DFT results

Task: estimate the MACE-MPA-0 (machine-learned potential) result for a sheet of In4Ga2Se3S3.
Answer: energy of mixing from In2SeS and Ga2SeS as such sheets 9.063 meV/atom